low-cristobalite SiO2 (101) facet terminated by single silanols at 4.9/nm², O atom (in C3H9O4Si; bonded to O and Si) of the adsorbed product of the step O-SiHMe(OEt)* + O3 → O-SiH(OEt)(OOOMe)* (earlier: SiHMe(OEt)2 binds at O-H and loses OEt as EtOH), areal coverage of 0.61 per square nanometer by r2SCAN ΔSCF on r2SCAN+rVV10 geometries (remark: its lab check passed, but had no case like this; the product may have lower forms) => O 1s CLS in the initial-state approximation, relative to the substrate peak 0.98 eV
hydroxylated hexagonal La2O3(0001) with a surface OH concentration of 10.0 × 10¹⁴ cm⁻², O atom (in CHO2; bonded to C; accepting an H bond from O) of reacted HCOOH (split into CHO2 (on La) and H (on O)), areal coverage of 0.83 per square nanometer by r2SCAN ΔSCF on r2SCAN+rVV10 geometries (remark: its lab check passed, but had no case like this; one of several forms of this termination; the surface is metastable, as it has a lower form; the substrate's O line converged slowly; other products may be lower) => O 1s CLS in the initial-state approximation, relative to the substrate peak 1.30 eV
monoclinic HfO2(-111) fluorinated to 18.3 F atoms/nm², surface O atom (bonded to 3 Hf, and to O of the adsorbate; 3.1 Å below the adsorbate-free surface's top heavy atom) beside adsorbed atomic O, areal coverage of 0.76 per square nanometer by r2SCAN ΔSCF on r2SCAN+rVV10 geometries (remark: its lab check passed, but had no case like this; the surface is metastable, as it has a lower form; a bond of the surface opens) => O 1s CLS in the initial-state approximation, relative to the substrate peak 2.79 eV